Task: estimate the MACE-MPA-0 (machine-learned potential) result for GaVC2 [R3m] (remark: without LO-TO splitting).
Answer: highest optical phonon frequency at Γ 628 cm⁻¹

Task: estimate the SevenNet-l3i5+D3(BJ) (machine-learned potential) result for Bi3SbSeTe5 [Cm] (remark: without LO-TO splitting).
Answer: highest optical phonon frequency at Γ 156 cm⁻¹

Task: estimate the PET-OMat-S (machine-learned potential) result for Hf2Ti7 [Amm2] (remark: without LO-TO splitting).
Answer: highest optical phonon frequency at Γ 238 cm⁻¹

Task: estimate the PBEsol result for Zr3CN2 [P-3m1] (remark: without LO-TO splitting).
Answer: highest optical phonon frequency at Γ 590 cm⁻¹